AuAl₃ (No. 139) by PET-OMat-S (machine-learned potential) -> formation enthalpy -0.11 eV/atom